When Sn₂GePb (space group I4̄2d) (uniaxial strain ∥ [001]: +0.75%) is calculated with DFT (PBEsol), the DOS within ~0.2 eV of EF is 0.110 states/eV per atom, the strain-induced change in total energy is 0.196 meV/atom and the axial stress under uniaxial loading (tensile positive) is 0.287 GPa.
When the Sc-Co compound Sc₄Co₃ (space group R3̄m) is calculated with SOGGA11, the DOS within ~0.2 eV of EF is 0.727 states/eV per atom.
When the Zn-Ga-Mg compound Zn₂GaMg (space group Pmma) (+2% [001] uniaxial strain, lateral dimensions fixed) is calculated with HSE12s+SOC, the DOS within ~0.2 eV of EF is 0.277 states/eV per atom.
When the Cr-Ru compound CrRu₈ (space group I4/mmm) is calculated with DFT (PBEsol), the DOS within ~0.2 eV of EF is 1.126 states/eV per atom, the VRH shear modulus G is 182.3 GPa, the E_VRH is 462.5 GPa, the second-order elastic constant C11 is 620.2 GPa, the second-order elastic constant C12 is 123.5 GPa and the second-order elastic constant C13 is 255.3 GPa.
When the cesium hafnium iodide CsHfI₃ (space group P6₃/mmc) is calculated with DFT (PBEsol), the DOS within ~0.2 eV of EF is 0.558 states/eV per atom.
We ran WC on the Ti-Nb-Ni-Zn compound TiNbNi₂Zn₂ (space group P3̄m1) (-0.75% (0001) biaxial strain) and found that its DOS within ~0.2 eV of EF is 0.469 states/eV per atom.
We ran DFT (PBEsol) on SrCaMg2Zn2Ge4 (space group C222) (+2% uniaxial strain along [001], other dimensions held) (remark: doubtful) and found that its DOS within ~0.2 eV of EF is 0.339 states/eV per atom.
We ran DFT (PBEsol) on the Rh-Co compound RhCo₆ (space group C2/m) and found that its DOS within ~0.2 eV of EF is 1.251 states/eV per atom, its spin polarization near the Fermi level is -50.19 % and its highest spin moment of any atom is 1.682 μ_B.
We ran r2SCAN+rVV10 on the Sc-Ni-Cu-Al compound ScNiCuAl (space group P3̄m1) and found that its DOS within ~0.2 eV of EF is 0.566 states/eV per atom.
When In₂Al₃N₃P₂ (space group R3m) (uniaxial strain ∥ [0001]: -3%) is calculated with r2SCAN meta-GGA, the DOS within ~0.2 eV of EF is 0.058 states/eV per atom, the strain-induced change in total energy is 11.12 meV/atom and the axial stress under uniaxial loading (tensile positive) is -7.175 GPa.
When the Rh-Cu-Al compound RhCu₂Al₄ (space group Cmmm) (+2% (001) biaxial strain) is calculated with DFT (PBEsol), the DOS within ~0.2 eV of EF is 0.244 states/eV per atom and the avg. in-plane stress (+ = tension) is 4.981 GPa.
When ordered Hf₁.₅Ti₀.₅N (space group Amm2) (-0.5% (001) biaxial strain) is calculated with r2SCAN meta-GGA, the DOS within ~0.2 eV of EF is 0.411 states/eV per atom, the strain-induced change in total energy is 1.145 meV/atom and the avg. in-plane stress (+ = tension) is -2.426 GPa.
When the Ti-W-Ir-Cu compound TiWIrCu (space group Pm) (lattice fixed to that of TiWNiCu) is calculated with DFT (PBEsol), the DOS within ~0.2 eV of EF is 0.642 states/eV per atom.
We ran r2SCAN meta-GGA on the hafnium indium phosphide Hf₃InP (space group Cmcm) (+2.4% [010] uniaxial strain, lateral dimensions fixed) and found that its DOS within ~0.2 eV of EF is 0.648 states/eV per atom.
When the Nb-W-Ta compound Nb₄W₂Ta₃ (space group P3̄m1) is calculated with r2SCAN meta-GGA (remark: doubtful), the DOS within ~0.2 eV of EF is 1.013 states/eV per atom.
We ran DFT (PBEsol) on V₆NO (space group R3̄) (lattice fixed to that of Ti₆NO) and found that its DOS within ~0.2 eV of EF is 1.262 states/eV per atom.
We ran r2SCAN meta-GGA on PtSSe (space group I2₁2₁2₁) and found that its DOS within ~0.2 eV of EF is 0.654 states/eV per atom.
We ran r2SCAN meta-GGA on the indium telluride InTe₂ (space group P3̄m1) ((101̄0)-plane biaxial strain: +1%, cell clamped out of plane) and found that its DOS within ~0.2 eV of EF is 0.594 states/eV per atom, its ⟨vF⟩ is 7.021 10⁵ m/s, its strain-induced change in total energy is 1.933 meV/atom and its avg. in-plane stress (+ = tension) is 0.962 GPa.
When the Mn-Ir-Al compound MnIr₄Al₅ (space group P4/mmm) is calculated with r2SCAN meta-GGA, the DOS within ~0.2 eV of EF is 0.238 states/eV per atom, the spin polarization near the Fermi level is -19.55 % and the highest spin moment of any atom is 2.487 μ_B.
We ran DFT (PBEsol) on the Y-Fe-Ga compound YFeGa (space group P4/nmm) and found that its DOS within ~0.2 eV of EF is 0.806 states/eV per atom.
We ran SOGGA on the titanium platinum selenide TiPtSe₄ (space group P2/m) and found that its DOS within ~0.2 eV of EF is 0.308 states/eV per atom.
We ran BEEF-vdW on TiV2C2 (space group R-3m) and found that its DOS within ~0.2 eV of EF is 0.374 states/eV per atom.
We ran r2SCAN+D3(BJ) on Hf3S2Se2Te2 (space group P3m1) (+5.4% shear strain between [1-100] and [0001]) and found that its DOS within ~0.2 eV of EF is 0.153 states/eV per atom, its strain-induced change in total energy is 2.029 meV/atom and its τ is 0.392 GPa.
When the molybdenum manganese tin carbide Mo₃MnSn₂C₂ (space group P3m1) (lattice fixed to that of Mo₃MnGa₂C₂) is calculated with r2SCAN meta-GGA, the DOS within ~0.2 eV of EF is 0.537 states/eV per atom, the spin polarization near the Fermi level is -16.55 % and the highest spin moment of any atom is 1.872 μ_B.
When the Mo-Fe compound Mo₃Fe (space group Pm3̄n) (lattice fixed to that of V₃Fe) is calculated with r2SCAN meta-GGA (remark: doubtful), the DOS within ~0.2 eV of EF is 0.609 states/eV per atom.
We ran HSE06 hybrid DFT on Pd6SiC2 (space group P-6) (on the lattice of Ti6SiC2) and found that its DOS within ~0.2 eV of EF is 0.194 states/eV per atom.
We ran r2SCAN meta-GGA on ZrPt4Au4 (space group I4/mmm) (+2.25% shear strain between [100] and [001]) and found that its DOS within ~0.2 eV of EF is 0.247 states/eV per atom, its strain-induced change in total energy is 1.729 meV/atom and its τ is 1.462 GPa.
When the Y-Fe-In compound YFeIn (space group C2/m) is calculated with vdW-DF-cx, the DOS within ~0.2 eV of EF is 0.832 states/eV per atom, the spin polarization near the Fermi level is -19.61 % and the highest spin moment of any atom is 1.806 μ_B.
When the Zn-Cu compound Zn₇Cu (space group Fmmm) (-1.5% (010) biaxial strain) is calculated with r2SCAN meta-GGA (remark: doubtful: the k-mesh, or the interpolation on it, may be too coarse), the DOS within ~0.2 eV of EF is 0.286 states/eV per atom.
We ran r2SCAN meta-GGA on the lanthanum ruthenium carbide LaRuC₂ (space group Cmcm) and found that its DOS within ~0.2 eV of EF is 0.518 states/eV per atom.
When Ge₇C (space group Pmm2) is calculated with DFT (PBEsol), the DOS within ~0.2 eV of EF is 0.070 states/eV per atom.
When Ba2HfBiO6 (space group P-1) (-2.4% biaxial strain in the (010) plane, other dimensions held) is calculated with r2SCAN meta-GGA, the DOS within ~0.2 eV of EF is 0.232 states/eV per atom, the strain-induced change in total energy is 19.52 meV/atom and the avg. in-plane stress (+ = tension) is -8.416 GPa.